Formula & Case & Functional & Remark & W 4f7/2 binding energy (referenced to the Fermi level, calibrated to one measured line) [eV] & XPS chemical shift of W 4f7/2 from the substrate component [eV] \\
\hline
bare W(110) surface & surface W atom (bonded to 10 W, and to O of the adsorbate; 0.1 Å above the adsorbate-free surface's top heavy atom) beside intact adsorbed MeOH, surface coverage 0.88 nm⁻² & PBEsol ΔSCF on r2SCAN+rVV10 geometries & its lab check passed, but had no case like this & 31.42 & 0.03 \\